Simulation summary

At the PET-OMAD-S (machine-learned potential) level, Zn2SeO [P-4m2] (remark: doubtful: the cell and its end members may not have kept one structure) shows an energy of mixing from ZnSe and ZnO in the F-43m structure of 150.1 meV/atom.
At the GGA-PBE level, Zn₄Se₃O [P4̄3m] shows an energy of mixing from ZnSe and ZnO in the F-43m structure of 109.3 meV/atom.
At the rSCAN level, Zn₄SeO₃ [P4̄3m] (remark: doubtful: it includes the strain energy of another functional's geometry) shows an energy of mixing from ZnSe and ZnO in the F-43m structure of 147.1 meV/atom.